Calculated properties

Formula & System & Functional & Remark & Result \\
\hline
α-quartz SiO$_{2}$(0001) with 9.7 Q2 silanols (OH groups) per nm² & etch step (*O)2SiF(OH) + HF(g) + H2O(g) → (*O)SiF2(OH) + *OH + H2O(g) (HF breaking the Si-O back bond, with H2O as the proton's relay), 1.44 nm^2 surface supercell & ωB97M-V//r2SCAN+rVV10 & r2SCAN+rVV10 missed its lab check on barriers; a higher saddle may lie on the way; the saddle covers only a later part of the step & ΔE‡ relative to the adsorbed state 1.38 eV; relative energy of the transition state, with the separated reactants as zero 0.44 eV \\
H-terminated Si(100)-(2×1), one H per surface dimer atom & reaction Hf(NEtMe)4 → Hf(NEtMe)3* + NEtMe* (opening one of the surface's Si-Si bonds; Hf(NEtMe)4 = tetrakis(ethylmethylamido)hafnium), simulation cell cross-section 1.18 nm² & HSE06-D3(BJ)//r2SCAN+rVV10 & r2SCAN+rVV10 missed its lab check on barriers; crowded by its periodic images & ΔE‡ (from the adsorbed state) 1.26 eV; transition-state level, with the zero of energy at the separated reactants 0.30 eV \\